Simulation summary

Task: estimate the DFT-HSE06 result for the (100) surface plane of CoCu8 in I4/mmm (11.3 Å thick film).
Answer: magnetic moment per atom 0.20 μB per atom